According to DFT-PBEsol, Cu₄Ni₃Co (#42) has a net magnetization of 0.3 μB/atom.
At the PET-OMat-S (machine-learned potential) level, NiNbZrP (#11) shows a bulk modulus B_0 of 168 GPa.
According to DD-RSH-CAM, a Sb_S center (site 2 of 6) in PtSnZrS₆ (#156) (1 in 24) has a highest spin magnetic moment among all atomic sites of 0.359 μ_B.
At the DFT-PBEsol level, BaSr2FeSn2O9 (P-3m1) shows a formation energy of -2.2 eV/atom.
At the DFT-r2SCAN level, the (101) surface of CaLa2Cu2O6 (I4/mmm) (3.7 Å film) shows an E_surf of 1.1 J/m².
At the HSEsol level, AlAg₅ (#8) shows a density of electronic states g(E) within roughly 0.4 eV on either side of the Fermi level of 0.220 states/eV per atom.
According to DFT-PBEsol, ScZrRuIr (F-43m) has a theoretical band-gap energy of 0.0 eV.
According to DFT-PBEsol, CuAgMg₄(100) surface (#97) (16.2 Å film) has a WF of 3.5 eV.